DFT results

Q: What does DFT-PBE give for Al4Sb2AsP (P-42m)?
A: The hole mass (harmonic mean over directions) is 0.204 m_e, the shear modulus (Hill average) is 34.78 GPa, the Young's modulus (Hill average) is 87.44 GPa, the elastic constant C11 is 92.62 GPa and the elastic constant C12 is 43.59 GPa.

Q: What does r2SCAN+D3(BJ) give for 1T-TiSe2 (P-3m1) (at 1.5 GPa)?
A: The lowest optical phonon at the zone centre (negative if imaginary) is 148.7 cm⁻¹.

Q: What does rev-vdW-DF2 give for Ge1 Te1 (F-43m)?
A: The energy relative to the rocksalt structure is 322.4 meV/atom.

Q: What does DFT (LDA) give for Co1 Cu1 (Fd-3m)?
A: The net moment is 0.8 μB per atom.

Task: estimate the RPBE result for B1 Ga2 P4 Sc1 (Pm) (pressure: 8 GPa).
Answer: mean electron mass 0.52 electron masses

Task: estimate the PBE0 result for KCuTiN2 (P-4m2).
Answer: calculated band gap 2.8 eV

Task: estimate the DFT-PBEsol result for layered perovskite Sr2MoO4 (I4/mmm) (at 4 GPa).
Answer: density of states within about 0.2 eV of the Fermi level 0.338 states/eV per atom

Task: estimate the PBE+D3(BJ) result for Al1 B5 N6 (P-62m) (biaxially strained by +4.5% in the (0001) plane).
Answer: energy relative to the unstrained cell 104.1 meV/atom and mean in-plane stress, positive in tension 36.08 GPa

Q: What does DFT-PBE give for RhAl (P-6m2)?
A: The lowest optical phonon at the zone centre (negative if imaginary) is 224.3 cm⁻¹.

Task: estimate the MS2 result for GeSi2 (C2/m) (-3% biaxial strain in the (001) plane).
Answer: calculated smallest direct gap 1.489 eV

Task: estimate the DFT-PBE result for Lu1 Nb1 O4 (P-4m2).
Answer: hole mass (harmonic mean over directions) 1.478 m_e

Task: estimate the DFT-r2SCAN result for Al1 C1 Ta3 (Pm-3m).
Answer: lowest optical phonon at the zone centre (negative if imaginary) 125.3 cm⁻¹

Q: What does GFN1-xTB (tight binding) give for an isolated sheet of S5 Se1 W3 (uniaxial strain of +1.5% parallel to the shortest primitive vector)?
A: The mean electron mass is 0.39 electron masses.

Q: What does PET-MAD-S 1.6 (machine-learned potential) give for GeSi3 (P3m1)?
A: The elastic constant C44 is 44.32 GPa, the Poisson's ratio (Hill average) is 0.238, the Vickers hardness (empirical estimate) is 8.048 GPa, the longitudinal speed of sound in a polycrystal is 7.030 km/s, the transverse speed of sound in a polycrystal is 4.123 km/s and the elastic Debye temperature is 495.1 K.

Q: What does DFT-r2SCAN give for As2 Fe1 K3 O8 (C2/c)?
A: The net moment is 0.4 μB per atom.

Task: estimate the DFT-r2SCAN result for S5 Ta1 V1 (Pm) (pressure: 9 GPa).
Answer: calculated band gap 0.0 eV